First-principles data

formula  space group  functional  remark  magnetic moment [Bohr magnetons per atom]
Fe5CoNi  #160  PBEsol  doubtful: the cells may be in different spin or electronic states, so their differences needn't come from the stated change  0.3
FeCoPd6  #123  HSE06  -  1.0
Cr3FeAl4  P4/mmm  LDA  not the ground state  1.0
FeNi5  #47  LDA  -  0.9